{"compound": "Sc2InGaO6", "space_group": "R3", "system": "+0.75% strain applied along the [11-20] axis", "method": "GGA-PBEsol", "E_strained − E_unstrained [meV per atom]": 0.371, "uniaxial stress (tension positive) [GPa]": 1.534}
{"compound": "PbMg2Se2Te", "space_group": "Immm", "system": "+2.25% uniaxial strain along [001]", "method": "mTASK", "conduction-band effective mass [m0]": 0.14}
{"compound": "MoNi2Zn", "space_group": "P4/mmm", "method": "PET-OMat-S (machine-learned potential)", "cell volume per atom [Å³/atom]": 12.6}
{"compound": "CoZn6Pd", "space_group": "P4/mmm", "system": "pressurized to 5 GPa", "method": "PET-MAD-S 1.6 (machine-learned potential)", "cell volume per atom [Å³/atom]": 12.6}
{"compound": "AlO", "space_group": "Imm2", "system": "under biaxial strain of -1% in the (010) plane", "method": "PET-OMAD-S+D3(BJ) (machine-learned potential)", "E_strained − E_unstrained [meV per atom]": 2.224, "direction-averaged in-plane stress σip (positive for tension) [GPa]": -2.456}
{"compound": "VPtS3Se", "space_group": "P3m1", "system": "ferromagnetic order", "method": "LDA", "electronic DOS in a window of about ±0.4 eV centered on the Fermi energy [states/eV per atom]": 0.465, "degree of spin polarisation around EF [%]": 38.40, "largest local magnetic moment (spin contribution) [Bohr magnetons]": 0.897}
{"compound": "Al2SbBi", "space_group": "P-4m2", "method": "GGA-PBEsol", "elastic constant C33 [GPa]": 71.92, "elastic constant C44 [GPa]": 33.00, "polycrystalline Poisson's ratio ν (Hill average)": 0.274, "longitudinal wave speed cL in a polycrystal [km s⁻¹]": 3.983, "transverse elastic wave velocity in the polycrystal [km s⁻¹]": 2.223, "Debye temperature from elastic constants [K]": 235.6}
{"compound": "AuBiS2", "space_group": "R-3m", "method": "SevenNet-0 (machine-learned potential)", "elastic constant C11 [GPa]": -284.7, "elastic constant C12 [GPa]": 481.5, "elastic constant C13 [GPa]": 69.06, "elastic constant C33 [GPa]": 88.41, "elastic constant C44 [GPa]": -435.7}